DFT results

| Compound | Space group | Case | Method | Result |
|---|---|---|---|---|
| In5Ta5O4(CN2)F20 | Cm | - | HSE06 | formation enthalpy -2.63 eV atom⁻¹ |
| Bi₄Ti₄O₁₃Se | I4̄, No. 82 | - | r²SCAN+rVV10 | volume 14.2 Å3/atom |
| GaGeCN | P3m1, No. 156 | temperature: 300 | Boltzmann equation in r²SCAN | κl,avg at T = 300 K (r²SCAN) 179.4 W/(m·K); lattice thermal conductivity along the least conductive direction at 300 K (BTE, r2SCAN) 163.11 W/(m·K); anisotropy factor κ_lat(max)/κ_lat(min) at T = 300 K from the BTE with the r2SCAN meta-GGA 1.15; r2SCAN Boltzmann-equation mean phonon linewidth relative to frequency at 300 K 0.18 %; wave-like tunneling fraction of the lattice thermal conductivity at 300 K from the Boltzmann transport equation with r2SCAN 0.02 % |
| CsGaP₂ | P2₁, No. 4 | - | r²SCAN | density 3.94 g/cm3; cohesive energy per atom 3.14 eV atom⁻¹ |
| Mg₂Ti₃Rh₂AuIn₃ | I4̄m2, No. 119 | - | r²SCAN | formation enthalpy -0.41 eV atom⁻¹ |
| CaHfO₃ | R3c, No. 161 | - | HSE06 | calculated energy band gap 6.40 eV |
| tetragonal perovskite RbTaO3 | P4mm | temperature: 300 | r²SCAN | κL along the highest-κ direction at 300 K (r2SCAN, BTE) 9.09 W/(m·K); lattice contribution to the thermal conductivity at 300 K (directional average, single isotope per element, r2SCAN + BTE) 7.47 W/(m·K); proportion of heat-carrying phonon scattering due to four-phonon interactions in an r2SCAN BTE calculation at 300 K 18.3 %; Λ at κ_cum/κL = 0.5 (r2SCAN phonon BTE, 300 K) 6.3 nm; lattice thermal conductivity along the a axis at 300 K from the Boltzmann transport equation with r2SCAN 9.09 W/(m·K); component of the lattice thermal conductivity tensor along b at 300 K (DFT-r2SCAN, BTE) 9.09 W/(m·K) |
| NaBC | P6₃/mmc, No. 194 | temperature: 300 | r²SCAN | c-axis lattice thermal conductivity at 300 K from the Boltzmann transport equation with r2SCAN 26.55 W/(m·K); r2SCAN gain in phonon thermal conductivity at 300 K with all elements monoisotopic 11.9 % |
| Y₂AsBr₂ | R3̄m, No. 166 | - | LDA | formation enthalpy -1.79 eV atom⁻¹ |
| VOF₃ | R3̄, No. 148 | temperature: 300 | Boltzmann equation in r²SCAN | r2SCAN Boltzmann-equation mean phonon linewidth relative to frequency at 300 K 10.70 % |
| CaNd₃Sc₄Te₈ | R3m, No. 160 | - | r²SCAN | intermediate-to-maximum principal plasma frequency ratio 1; fraction of incident solar radiation absorbed by a flat surface 58 %; daylight transmittance at a film thickness of 10 nm 66 %; plasmonic FOM (−Re ε/Im ε) at 633 nm 0.00; reflectance R at λ = 633 nm 25 %; polarization contrast in reflectance at 633 nm 2 points |
| (NO)(B₂F₇) | P2₁, No. 4 | - | r²SCAN+rVV10 | net magnetization 0.00 μB per atom |